| Formula | Space group | System | Functional | Result |
|---|---|---|---|---|
| GeSeSnTe | R3m, rhombohedral | at 1.5 gigapascals | TASK | calculated minimum vertical band gap 0.740 eV |
| Ag₂HgS₄Sn | I4̄2m, tetragonal | +1% uniaxial strain parallel to [001] | optB88-vdW | lowest optical phonon frequency at Γ (imaginary shown as negative) 23.54 cm⁻¹ |